First-principles data

In3P2As in I-4m2, No. 119 was studied in SCAN (remark: doubtful: it includes the strain energy of another functional's geometry), where its formation energy per atom equals -0.3 eV/atom.
Y3TaO7 in Cmcm was studied in DFT (r2SCAN), where its formation energy per atom equals -3.7 eV/atom.
MoFe5 in C2/m was studied in DFT-LDA (remark: doubtful: it includes the strain energy of another functional's geometry), where its formation energy per atom equals 0.0 eV/atom.
Within PET-MAD-S 1.6 (machine-learned potential), germanium monotelluride in R-3m, No. 166 (remark: doubtful: it includes the strain energy of another functional's geometry) is found to have a formation energy per atom of 0.0 eV/atom. Experiment gives GeTe (R3m) a formation enthalpy of -7.8 kcal/mol (298 K).